* Fm-3m Ir(110) on P42/mnm SnO2(110), fit 2: r2SCAN+rVV10 with HSE06 band edges (remark: this method failed a lab check: a barrier's change between two metals on one substrate) electron barrier 0.0144 eV, hole barrier 2.84 eV